Formula	Space group	Theory	Result
OsNaBr₅	C2/c, No. 15	hybrid DFT (HSE06)	calculated lowest direct bandgap 1.26 eV
Sb₆O₁₅S₂	Ccc2, No. 37	hybrid DFT (HSE06)	calculated lowest direct bandgap 4.60 eV; calculated E_gap with SO coupling 4.51 eV; calculated lowest direct energy gap with spin–orbit effects 4.54 eV